DFT results

monoclinic As₄Hf₃Y₄Zr (C2/m) by GGA-PBEsol => incompressibility 102 GPa
trigonal C₃Nb₂TaW₃ (P3m1) by PET-OMat-S (machine-learned potential) => incompressibility 258 GPa
hexagonal C₂SbSc₄Sn (P6̄m2) by HSE => incompressibility 105 GPa
triclinic HfS₂Se₆TiZr₂ (P1) by r2SCAN+D3(BJ) => incompressibility 36 GPa
cubic HgRb₂Se (Fm3̄m) by GGA-PBEsol => incompressibility 18 GPa
cubic AgCu (Fd3̄m) by PET-OMAD-S (machine-learned potential) => incompressibility 132 GPa
rhombohedral Br₂Pb₂S (R3̄m) by rVV10 => incompressibility 26 GPa
trigonal AgF₆KZr (P312) by GGA-PBEsol => incompressibility 22 GPa
SrCa5Se6 (C2/m) by GGA-PBEsol => incompressibility 51 GPa
trigonal InPd₉Sb₂ (P3̄m1) by MACE-MPA-0 (machine-learned potential) => incompressibility 140 GPa
orthorhombic AgInSc (Amm2) by HSE => incompressibility 78 GPa
CdLaYAl (F-43m) by PET-MAD-S 1.6 (machine-learned potential) => incompressibility 56 GPa
trigonal S₄Se₆Ti₂V₃ (P3m1) by r2SCAN+rVV10 => incompressibility 39 GPa
Mn3Si (Pm-3m) by GGA-PBEsol => incompressibility 235 GPa
tetragonal Ca₆Cd₃Ga₂Mg (I4mm) by SevenNet-0 (machine-learned potential) => incompressibility 31 GPa
triclinic CsH₄Rb₃Se₄ (P1) by MACE-MPA-0 (machine-learned potential) (remark: doubtful: it relaxed to a cell whose proportions differ from the given one's by over 8%) => incompressibility 13 GPa
trigonal Ag₂MgPd₃ (P3̄m1) by GGA-PBEsol => incompressibility 140 GPa
orthorhombic CuHfNiPd (Pmmm) by PET-OMat-S (machine-learned potential) => incompressibility 161 GPa
tetragonal AgIrTi₄ (P4/mmm) by MACE-MPA-0 (machine-learned potential) => incompressibility 146 GPa
YHfIr2 (P4/mmm) by SevenNet-l3i5 (machine-learned potential) => incompressibility 155 GPa
monoclinic Ir₅Ta (C2/m) by GGA-PBEsol => incompressibility 358 GPa
Sc2C (R-3m) by PET-OMAD-S (machine-learned potential) => incompressibility 68 GPa
tetragonal GaScSr (P4/nmm) by PET-OMAD-S (machine-learned potential) => incompressibility 38 GPa
Sr2Au4ZnAgAl4 (C2/m) by GGA-PBEsol => incompressibility 75 GPa
VPd3Cu2 (P4/mmm) by PET-MAD-S 1.6 (machine-learned potential) => incompressibility 153 GPa
monoclinic Ga₂Se₂Te₂Zn (C2) by GGA-PBEsol => incompressibility 39 GPa
tetragonal FrGaO₂ (I4̄2d) by r²SCAN => incompressibility 75 GPa
trigonal Al₃N₆Sc₂Y (P3m1) by PET-OMAD-S (machine-learned potential) => incompressibility 214 GPa
tetragonal PdSr₂ (I4/mmm) by HSE => incompressibility 23 GPa
tetragonal InMg₂NaS₄ (I4̄2m) by PET-OMAD-S (machine-learned potential) => incompressibility 47 GPa
trigonal AsB₆P₂Sb₃ (P3m1) by GGA-PBEsol => incompressibility 125 GPa
Pb3ZnSTeSe2 (Amm2) by PET-OMAD-S (machine-learned potential) => incompressibility 29 GPa